InB3P2Sb2 in P-4m2 by HSE06 hybrid DFT (remark: without LO-TO splitting) -> ω_max(Γ) 659 cm-1
Ga3Al2N5 in I-4m2 by DFT (PBEsol) (remark: without LO-TO splitting) -> ω_max(Γ) 776 cm-1
SiC in P3m1, uniaxial strain ∥ [11-20]: -3% by r2SCAN meta-GGA -> calculated Eg^dir 3.091 eV [lab value: unstrained SiC (3C, F-43m): smallest direct gap = 6.0 eV (298 K)]
CaZn4O5 in I4/mmm by r2SCAN meta-GGA -> CBM effective mass 0.22 m0
LuPt2Al3 in P6/mmm by DFT (PBEsol) -> ρ(300 K) 26 uOhm cm
Sn2GeSi in C2/m by DFT-LDA -> average volume per atom 26 Å3/atom
Au2HgGeTeSSe2 in P1 by HISS (remark: doubtful: it relaxed to a cell whose proportions differ from the given one's by over 8%) -> calculated energy gap 1.9 eV
WVSiN in Pmm2 by DFT (PBEsol) -> ρ(300 K) 48 uOhm cm
CsCl-type CoSi, -0.75% equibiaxial strain in (001) by DFT-LDA -> magnetization M 0.1 μ_B/atom
La2Pd2PBiO2 in P4mm, 10 GPa by HSE06 hybrid DFT -> calculated energy gap 0.0 eV
Sb3AlN3As in Pm by r2SCAN meta-GGA -> calculated energy gap 0.0 eV
SnSi3 in Cm, lattice parameters set to GeSi3 values by PET-MAD-S 1.6 (machine-learned potential) (remark: without LO-TO splitting) -> ω_max(Γ) 568 cm-1
LaFe2SiP in I4mm by r²SCAN+rVV10 -> formation energy -0.7 eV per atom
La2SH4 in R-3m by r2SCAN meta-GGA -> average volume per atom 15 Å3/atom
Li2GeSe2Te in Imm2, +3% equibiaxial strain in (001) by r2SCAN meta-GGA -> ΔE vs. the undeformed cell 6.239 meV atom⁻¹, ⟨σ∥⟩ (tension positive) 1.261 GPa
GeSnS3Se in Pm by rVV10 -> lowest optical phonon frequency at Γ (imaginary shown as negative) 73.80 cm-1
InAl2 in R-3m by HSE06 hybrid DFT -> lowest optical phonon frequency at Γ (imaginary shown as negative) 145.2 cm-1
SrGa2Al4 in Cmmm by DFT (PBEsol) -> lowest optical phonon frequency at Γ (imaginary shown as negative) 85.68 cm-1
TaMo5Ir2 in P-4m2 by DFT (PBEsol) -> formation energy -0.2 eV per atom
Li2ThSnSe4 in P2/m, -3% biaxial strain parallel to (001), zero out-of-plane strain by DD-r²SCANH -> calculated Eg^dir 1.387 eV
MnFeB2 in Amm2, +1.5% equibiaxial strain in (001) by AM05 -> N(E) within ~0.2 eV of EF 0.574 states/eV per atom, Fermi velocity averaged over the Fermi surface 2.825 10⁵ m/s, near-EF spin polarization -37.12 %, highest spin moment of any atom 1.657 μB, ΔE vs. the undeformed cell 6.024 meV atom⁻¹, ⟨σ∥⟩ (tension positive) 8.060 GPa
ScAlF6 in Fm-3m by HSE06 hybrid DFT -> calculated energy gap 9.2 eV
Zn3Zr2TiN6 in P31m by r2SCAN meta-GGA -> orientationally averaged effective hole mass (harmonic average) 0.498 m0, maximum zone-centre vibrational frequency of the computational cell 692.9 cm-1, energy of mixing ΔE_mix (reference states: ZnZrN2 and ZnTiN2, both in space group P3m1) 8.888 meV atom⁻¹
ZrPtZn in Cmcm by vdW-DF2 -> average volume per atom 19 Å3/atom